Simulation summary

Compound; Case; Method; Remark; Activation energy of diffusion [eV]
one chlorine atom introduced into the amorphous TiN structure; averaged over cells, excluding ZPE; r2SCAN meta-GGA; "not checked against measurements; the glass itself settled at a site, which makes this unsure; a most stable site has a host atom moved to another place, and a lower one may have been missed; one hop may have a higher saddle; an unconverged hop may be higher; a site's energy may be too low, if the glass itself settled; the chain of hops may not join up in DFT; for H in metallic glasses such barriers are mostly above the measured ones; a learned potential made the glass"; 4.11
an extra F atom in amorphous Ti42Si8N50; in one cell, at the highest saddle of the easiest endless path, with nearby atoms Ti 2.01, Ti 2.03, Ti 2.07, N 2.30, Ti 2.49 Å away, without zero-point energy; r2SCAN meta-GGA; "not checked against measurements; a most stable site has a host atom moved to another place, and a lower one may have been missed; for H in metallic glasses such barriers are mostly above the measured ones; a learned potential made the glass"; 2.66
one oxygen atom introduced into the amorphous Ti42Si8N50 structure; averaged over cells, excluding ZPE; RPBE on rescaled r2SCAN geometries; "not checked against measurements; the glass itself settled at a site, which makes this unsure; a saddle's energy may be too low, if the glass itself settled; a most stable site has a host atom moved to another place, and a lower one may have been missed; for H in metallic glasses such barriers are mostly above the measured ones; a learned potential made the glass"; 2.92